DFT results

| Compound | Symmetry | Case | Functional | Remark | Result | expt. |
|---|---|---|---|---|---|---|
| Nd$_2$Ru$_2$Al$_2$C | C2/m, No. 12 | - | PET-OMat-S (machine-learned potential) | - | Hill shear modulus 40.82 GPa; isotropic Young's modulus in the Voigt–Reuss–Hill (VRH) scheme 106.6 GPa; Poisson's ratio (Hill) 0.306; polycrystalline longitudinal sound velocity 4.636 km s⁻¹; aggregate shear-wave velocity V$_S$ 2.452 km s⁻¹; θ$_D$ from the mean sound velocity 303.4 K | - |
| MoAl$_8$ | I4/mmm, No. 139 | - | HSE06 | - | volume 15.8 A^3/atom | - |
| Ba$_2$TlPCl$_2$ | P-6m2, No. 187 | +4.5% biaxial strain in the (0001) plane, other dimensions held | PBEsol | - | calculated direct band gap 0.496 eV | - |
| CoGaAl$_2$ | Cmcm, No. 63 | - | optB88-vdW | - | electronic density of states near the Fermi level (within about 0.2 eV) 0.384 states/eV per atom | - |
| AuZnGa2 | Cmcm | - | PBEsol | - | electronic density of states near the Fermi level (within about 0.2 eV) 0.258 states/eV per atom | - |
| TiCoPtZn | F-43m, No. 216 | on the lattice of TiCoNiZn | MS2 | - | electronic density of states near the Fermi level (within about 0.2 eV) 0.287 states/eV per atom; average Fermi velocity 4.324 10⁵ m/s; spin polarisation in the vicinity of the Fermi level 89.40 %; largest on-site spin moment 1.121 Bohr magnetons | - |
| indium oxide | Cmc2$_1$, No. 36 | +3% biaxial strain in the (001) plane | HSEsol | - | calculated energy gap 2.45 eV | unstrained In2O3 (bixbyite, Ia-3): band gap = 2.9 eV (direct) |
| Ba$_2$Au$_4$Sn$_2$SeS$_5$Te$_2$ | P1, No. 1 | on the lattice of Ba2Ag4Sn2SeS5Te2 | M06-SX | - | calculated direct band gap 1.013 eV | - |
| NaLaTa$_2$O$_6$ | Fm-3m, No. 225 | - | r2SCAN | - | electronic density of states near the Fermi level (within about 0.2 eV) 0.286 states/eV per atom | - |
| YFeGa | P4/nmm | - | r2SCAN | - | lattice parameter a 4.249 angstrom; length of lattice vector c 6.249 angstrom; density 6.312 g/cm³; mean nearest-neighbour distance 2.559 angstrom; smallest first-neighbour distance of gallium 2.428 angstrom; first-shell Ga bond distance (max.) 2.428 angstrom | - |
| Rh$_5$Sn$_3$ | Cmmm, No. 65 | -2.4% biaxial strain in the (001) plane | r2SCAN | - | volume 15.6 A^3/atom | - |
| Pb$_3$GeSn$_2$ | P3m1, No. 156 | - | MACE-MPA-0 (machine-learned potential) | without LO-TO splitting | highest optical phonon frequency at Γ 171 cm⁻¹ | - |
| Ca$_3$Ga$_2$O$_6$ | I4/mmm, No. 139 | +2% uniaxial strain along [100] | DD-RSH-CAM | - | calculated energy gap 4.78 eV | - |
| CdAl$_4$SbAs$_3$Se | Pm, No. 6 | +1.5% biaxial strain in the (100) plane | HSE06 | - | lattice parameter a 7.088 angstrom; unit-cell parameter b 4.189 angstrom; length of lattice vector c 17.44 angstrom; density 4.182 g/cm³; mean nearest-neighbour distance 2.501 angstrom; smallest first-neighbour distance of cadmium 2.627 angstrom | - |
| MgSn$_4$N$_5$ | Immm, No. 71 | - | PET-MAD-S 1.6 (machine-learned potential) | - | compression modulus 156 GPa | - |
| Mg$_2$LaZnSb$_3$ | P6$_3$/mmc, No. 194 | - | HSE06 | - | electron band mass 0.43 m₀ | - |